DFT results

As on O's site in PbZrO3 (space group Pbam) (on the 4e site with 2 Zr + 2 Pb neighbours at a mean 2.33 Å) was studied in HSE (remark: this charge state isn't settled), where its distance between As and its nearest neighbor Zr in the -1 charge state equals 2.54 Å and its off-center distance of the As dopant, charge state -1 equals 0.04 Å.